Computed values

Q: What does r2SCAN+U give for NiU3O10 (space group P-1) (T/K = 300)?
A: The wavenumber below which vibrational modes carry 50% of the heat current is 51 cm-1 and the wavenumber below which vibrational modes carry 90% of the heat current is 227 cm-1.

Q: What does r2SCAN+U give for Bi2FePd3O8 (space group P-1) (T/K = 300)?
A: The wavenumber below which vibrational modes carry 50% of the heat current is 48 cm-1 and the wavenumber below which vibrational modes carry 90% of the heat current is 193 cm-1.

Q: What does r2SCAN meta-GGA give for PbB2O3F2 (space group P31m) (T/K = 300)?
A: The wavenumber below which vibrational modes carry 50% of the heat current is 51 cm-1 and the wavenumber below which vibrational modes carry 90% of the heat current is 531 cm-1.

Q: What does r2SCAN meta-GGA give for Ba2SiO2S2 (space group P21/m) (at 300 K)?
A: The wavenumber below which vibrational modes carry 50% of the heat current is 39 cm-1 and the wavenumber below which vibrational modes carry 90% of the heat current is 114 cm-1.